Simulation summary

## wurtzite GaN with 41.7% Lu on the cation sublattice, stress-free, one quasi-random Ga28Lu20N48 cell, lowest unconstrained path found for polarization reversal in 48 formula units
HSE06 on r2SCAN+rVV10 geometries results
calculated band gap (at the transition state): 2.6 eV

## Mg-doped ZnO in the planar-constrained layered hexagonal phase (50% cation substitution, dopants sequentially filling neighboring (0001) planes), stress-free, Zn24Mg24O48 cell
HSE06 on r2SCAN+rVV10 geometries results
remark: this method missed its lab check
calculated band gap (counting any defect levels): 3.7 eV

## the 180° domain wall on (11-20) in wurtzite ZnSe, the armchair inversion boundary, at -3% biaxial strain across the polar axis
HSE06 on r2SCAN+rVV10 geometries results
remark: not checked against measurements; small changes of the gap are unreliable
calculated band gap (of a single domain, on the supercell's k-mesh): 2.4 eV
calculated band gap (with the walls, on the supercell's k-mesh): 2.4 eV
valence band edge relative to a single domain's: -0.01 eV
conduction band edge relative to a single domain's: 0.07 eV

## wurtzite Al₀.₆₇Sc₀.₃₃N with 12.5% B on the cation sublattice, stress-free, one quasi-random Al26Sc16B6N48 cell
HSE06 on r2SCAN+rVV10 geometries results
remark: this method missed its lab check
calculated band gap (counting any defect levels): 3.4 eV